First-principles data

r2SCAN meta-GGA gives an ordered alloy with selenium at a site fraction x = 1/16 on the germanium sublattice of Ge (Fd3̄m, #227) (charge-neutral Ge₁₅Se cell with F4̄3m symmetry, sheared on the (111) plane in the [112̄] direction, remaining stresses relaxed to zero) a volumetric strain at a shear strain of 1.4% of -0.1 %, a volumetric strain at a shear strain of 3.5% of -0.2 %, a volumetric strain at a shear strain of 7% of -0.4 %, a volumetric strain at a shear strain of 10.5% of -0.7 %, a volumetric strain at a shear strain of 14% of -1.1 % and a volumetric strain at a shear strain of 17.5% of -1.7 %.
DFT (PBEsol) gives the band of the symmetric N-H stretch of weakly hydrogen-bonded NH2 bonded to Si (one mode per cell) at the reacting site after the step N-H* + Hf(NMe2)4 → N-Hf(NMe2)3* + HNMe2 on amorphous Si₃N₄ at surface coverages of 4.3 nm⁻² for NH₂ and 4.3 nm⁻² for NH (supercell cross-section 1.2 nm²) (remark: not checked against measurements; one small patch, and a learned potential made the glass; the product may have lower forms; rough, from few k-points) an in-plane IR intensity per cell (x + y) of 87 km/mol.
DD-PBE0 on HSE06 geometries predicts that the P(Si)-Cl(C) complex in 4H-SiC (4H polytype, charge +1, spin 1/2, on the hexagonal site of C and the hexagonal site of Si, about Cs symmetry, nucleus: C with 4 Si at 1.86 to 1.89 Å, 4.39 Å from the atom with the most spin, mean of 2 alike) has a ¹³C isotropic hyperfine parameter a_iso of 24.1 MHz, a ¹³C anisotropic hyperfine parameter b (A∥ = a + 2b) of 1.04 MHz and a N↑ − N↓ in the atom's Voronoi cell of 0.013 electrons.
r2SCAN+rVV10 predicts that a Cl atom (in AlCl2; bonded to Al) of the adsorbed product of the step O-H* + AlCl3 → O-AlCl2* + HCl on OH-terminated m-HfO₂(001) (7.6 bridging OH nm⁻²) (θ = 0.95 nm⁻²) (remark: the product may have lower forms) has a bond distance R(Cl–Al) of 2.14 Å and a height relative to the topmost heavy atom of the surface before adsorption of 2.7 Å.
r2SCAN+rVV10 gives wurtzite-type ZnO substituted with lithium on 4.17% of the cation sites and compensating oxygen vacancies on 2.08% of the oxygen sites (zero pressure, single Zn₄₆Li₂O₄₇ SQS realization, lowest switching path found with all atoms free to move independently, 48 f.u.) a transition-state volume per cation of 23.90 Å3, a saddle-point c/a ratio of 1.601 and a computed energy gap (at the transition state) of 1.20 eV.
r2SCAN molecular dynamics predicts that the recoil ejection of F from the surface of fluorinated α-phase Al₂O₃(0001), 15.3 bridging fluorine atoms per square nanometre (one run with a 9.549 eV kick on the outermost F, 2-fold F-Al bonded to the surface, 25° from the outward normal at a random open azimuth, 1.37 nm² surface cell at 0 K) has a peak magnitude of the restoring force acting on the F recoil of 3.84 eV/Å, a vertical rise Δz of F at maximum force of 0.65 Å, an off-normal flight angle at the point of F escape of 23 deg, a parallel kinetic energy E∥ of F on clearing the surface of 0.21 eV, a lattice kinetic energy as the departing F atom clears the slab of 0.48 eV and a largest slab-atom displacement at the moment the ejected F comes clear of 0.17 Å.
HSE06-D3(BJ)//r2SCAN+rVV10 predicts that the reaction O-H* + TaCl5 → O-TaCl4* + HCl (first ligand exchange) on hydroxylated monoclinic ZrO₂(001) surface bearing 7.5 bridging OH per nm² (slab area 1.07 nm² per cell) (remark: r2SCAN+rVV10 missed its lab check on barriers; a higher saddle may lie on the way; a lower path may exist; the path ends above the lowest product, and the step's own rise may be far lower; the saddle may be that of another motion) has an overall activation energy (maximum energy increase from any state to any later state, including desorption) of 1.79 eV.
HSE06 hybrid DFT predicts that the N(O)-Al(Ge) complex in argutite (GeO₂) (charge +1, spin 1/2, about C1 symmetry, nucleus: O with 3 Ge at 1.88 to 1.92 Å, 2.98 Å from the atom with the most spin) (remark: this charge is never the stable one) has a ¹⁷O HFC principal value Aii (lowest in magnitude) of -0.32 MHz, an intermediate-magnitude principal value of the ¹⁷O hyperfine tensor of -0.54 MHz, a principal component of A(¹⁷O) with the largest absolute value of -5.56 MHz and a core correction A1c to the ¹⁷O Fermi-contact hyperfine coupling of 1.12 MHz.